Calculations on Laves phase Mg2Cu3Si(10-10) surface (12.9 Å film) with DFT (PBEsol) yield a DOS near E_F (about ±0.2 eV) of 0.296 states/eV per atom.